DFT results

When CaMg2Pt in #63 is calculated with r²SCAN, the volume is 22.7 Å³ per atom. When TaNbO4 in I41/a is calculated with r²SCAN, the density is 7.95 g/cm³, the energy above competing phases is 59 meV/atom and the cohesive energy is 7.11 eV/atom. We ran r²SCAN on Y3InTe6 in #58 and found that its shear modulus is 26 GPa and its Young's modulus is 66 GPa. We ran r²SCAN+rVV10 on ZrSeCl in Pmmn and found that its density is 4.75 g/cm³, its energy above competing phases is 11 meV/atom, its cohesive energy is 5.15 eV/atom and its states at Fermi level is 0.44 per eV per atom.